Computed values

## Ag2GaTe3 (Cc)
Boltzmann equation in r2SCAN+rVV10 results
average frequency-normalised phonon linewidth at room temperature (Boltzmann transport, r2SCAN): 3.30 %

## Na2CuP (Cmcm)
DFT (r2SCAN) results
mass per unit volume: 3.02 g/cm³
decomposition energy (negative if stable): -38 meV atom⁻¹
cohesive energy: 2.84 eV per atom

## LiLu4Ge4 (Pnma)
r2SCAN, harmonic results
one-dimensional root-mean-square displacement of germanium at 298 K from r2SCAN: 0.0824 Å

## Sr3Ge2B6O16 (011) (P-1)
DFT (r2SCAN) results
VBM depth below vacuum: 6.52 eV